r2SCANh gives Mg2Ge2As3P (C2) a formation enthalpy of -0.38 eV/atom.